DFT results

r²SCAN+rVV10 predicts that C$_{13}$H$_{15}$FO$_{2}$ (P-1) has an electron density of states mass of 7.4 m_e, an effective density of conduction states at 300 K of 5.1e+20 per cm³, a distance to the next conduction band of 0.04 eV, a hole mass of 24 m_e, a hole density of states mass of 19 m_e and an effective density of valence states at 300 K of 2e+21 per cm³. DFT (r2SCAN) gives Co3 Ti2 Zr1 (P4/mmm) a states at the Fermi level of 0.54 per eV per atom. r²SCAN+rVV10 shifted to the HSE06 gap predicts that Br9 Ca1 Mg2 Rb3 (P-3m1) has an onset of direct absorption at 1 per μm of 5.27 eV, a calculated onset above band gap of 0.44 eV, an onset of direct absorption at 10 per μm of 6.09 eV, a direct absorption at 589 nm of 0.00 per μm and an efficiency of an ideal solar cell 0.5 μm thick by direct absorption of 0.0 %. DFT (r2SCAN) predicts that Li1 N2 O6 Tl1 (C2/c) has an energy above hull of 20 meV/atom, a cohesive energy of 3.82 eV/atom, a density of 4.25 g/cm³ and a formation energy with spin-orbit coupling of -0.772 eV/atom. r²SCAN+rVV10 predicts that Cu1 Rb1 S1 Te2 Zr1 (Cmcm) has a states at the Fermi level per eV per atom of its element (Cu 3d) of 0.014, a states at the Fermi level per eV per atom of its element (Zr 4d) of 0.079, a states at the Fermi level per eV per atom of its element (Te 5s) of 0.00, a states at the Fermi level per eV per atom of its element (Te 5p) of 0.020 and a states at the Fermi level per eV per atom of its element (S 3p) of 0.012. hybrid DFT (HSE06) gives Fe1 La3 O6 (Cmc2$_{1}$) a sizes of the largest moments within atomic spheres (Fe) of 3.77 μB and a sizes of the largest moments within atomic spheres (O) of 0.20 μB. DFT (r2SCAN) predicts that Cu1 Rh1 Y1 (P-6m2) has a mean interband ε2 from 800 to 2500 nm of 28. r²SCAN+rVV10 gives C$_{5}$H$_{9}$N$_{2}$O$_{8}$Tm (C222$_{1}$) a mean electron effective mass of 5.80 electron masses. hybrid DFT (HSE06) gives Cr3 F12 Mn1 Tl2 (R-3m) a calculated band gap of 0.00 eV. DFT (r2SCAN) predicts that Fe2 Sc1 Zr1 (P4/mmm) has a magnetisation of 0.46 T and a spin polarisation at Fermi level of -52 %. DFT (r2SCAN) gives Sr3In2Ge (Cmcm) an electrons per atom (filled shells, In 5s) of 1.5, a band centre from the Fermi level (filled shells, In 5s) of -5.07 eV, an electrons per atom (filled shells, In 5p) of 2.8, a band centre from the Fermi level (filled shells, In 5p) of -1.35 eV, an electrons per atom (filled shells, Ge 4s) of 1.6 and a band centre from the Fermi level (filled shells, Ge 4s) of -7.82 eV. r²SCAN+rVV10 gives the Mössbauer signal from 121Sb nuclei in La5 Sb2 Si2 (Cmce) an isomer shift against InSb (Sb) of 1.12 mm/s, a quadrupole coupling (Sb) of -2.02 mm/s, a field gradient Vzz (Sb) of 4.60 ×10²¹ V/m² and a field gradient's asymmetry (Sb) of 0.33. r²SCAN+rVV10 gives C$_{12}$H$_{9}$Cl$_{2}$N$_{3}$O$_{4}$ (P-1) a formation energy of -0.34 eV per atom. DFT (r2SCAN) gives Hf1 Rh6 V1 (P4/mmm) a plasma frequency of 5.28 eV, a rms Fermi velocity of 5.10 ×10⁵ m/s, a resistivity times mean free path of 9.72 ×10⁻¹⁶ Ω m², a lowest plasma frequency of 4.90 eV, a highest plasma frequency of 5.46 eV and a resistivity times mean free path along best axis of 9.25 ×10⁻¹⁶ Ω m². DFT (r2SCAN) predicts that In1 La1 Mg1 Sr1 (P4mm) has a states at the Fermi level per eV per atom of its element (Sr 4d) of 0.55, a states at the Fermi level per eV per atom of its element (La 5d) of 1.01, a states at the Fermi level per eV per atom of its element (La 4f) of 0.092, a states at the Fermi level per eV per atom of its element (In 5s) of 0.042 and a states at the Fermi level per eV per atom of its element (In 5p) of 0.48. DFT (r2SCAN) predicts that Fe2Ni6Ga (C2/m) has a bulk modulus of 195 GPa. r²SCAN+rVV10 shifted to the HSE06 gap gives N1 Ra1 (C2/m) a calculated onset above band gap of 0.29 eV, an onset of direct absorption at 10 per μm of 1.47 eV, a direct absorption at 589 nm of 26 per μm and an efficiency of an ideal solar cell 0.5 μm thick by direct absorption of 22.4 %. r²SCAN + spin-orbit coupling predicts that Br6 Ca1 K2 Mg1 (P2$_{1}$/c) has a valence spin splitting of 0.00 meV, a valence spin splitting coefficient α of 0.00 eV Å, a conduction spin splitting of 0.00 meV and a conduction spin splitting coefficient α of 0.00 eV Å. r²SCAN+rVV10 predicts that As1 H1 Si1 (Pm) has a hole density of states mass of 1.3 m_e, an effective density of valence states at 300 K of 3.7e+19 per cm³ and a distance to the next valence band of 0.41 eV. r²SCAN+rVV10 predicts that Pt1 S2 Se4 Ta2 (C2/m) has a nearest neighbours (Pt–S) of 2.34 Å, a nearest neighbours (Pt–Se) of 2.46 Å, a nearest neighbours (Ta–S) of 2.49 Å and a nearest neighbours (Ta–Se) of 2.61 Å. DFT (r2SCAN) predicts that Cu9 La1 Ni2 (I4$_{1}$/amd) has a mean Bader basin volume (La) of 20.2 Å³, a mean Bader basin volume (Ni) of 12.3 Å³ and a mean Bader basin volume (Cu) of 12.8 Å³. DFT (r2SCAN) gives Ge2 Mg1 Rh1 (Cmcm) (remark: metallic, and in good metals electrons carry most of the heat) a bulk over shear modulus of 2.16, a longitudinal sound speed of 5.05 km/s, a transverse sound speed of 2.70 km/s, a mean sound speed of 3.02 km/s, a Debye temperature of 353 K and a minimum lattice thermal conductivity of 0.90 W/(m K). DFT (r2SCAN) gives Ag1 La2 Pd5 (I4/mmm) a states at the Fermi level per eV per atom of its element (La 5d) of 0.20, a states at the Fermi level per eV per atom of its element (La 4f) of 0.026, a states at the Fermi level per eV per atom of its element (Pd 4d) of 0.026 and a states at the Fermi level per eV per atom of its element (Ag 4d) of 0.006. DFT (r2SCAN) predicts that Mn1 Si2 Sm1 (Cmcm) (remark: 4f moments left out) has a log moment slope with log volume of 1.46 and a hydrostatic bulk modulus of 88.4 GPa.